With LDA, we obtain for the AbA BaB stacking configuration of the H-WSTe-on-MoSe2 bilayer (Te-W-S, Te facing MoSe2) (sites labeled bottom to top, uppercase for anions and lowercase for cations, strained to the same lattice parameter) (remark: not checked against measurements) a VBM energy with the top-side vacuum level set to zero of -6.027 eV and a conduction band minimum relative to the top vacuum level of -5.235 eV.